Calculated properties

cubic Ti2RhZn in Fm-3m, #225, fixed Sc2RhZn cell by PBEsol => electronic density of states near the Fermi level (within about 0.2 eV) 1.294 states/eV per atom, mean magnitude of the group velocity on the Fermi surface 2.138 10⁵ m/s
cubic NiAlGe in F-43m, #216 by LAK => electronic density of states near the Fermi level (within about 0.2 eV) 0.336 states/eV per atom, mean magnitude of the group velocity on the Fermi surface 9.111 10⁵ m/s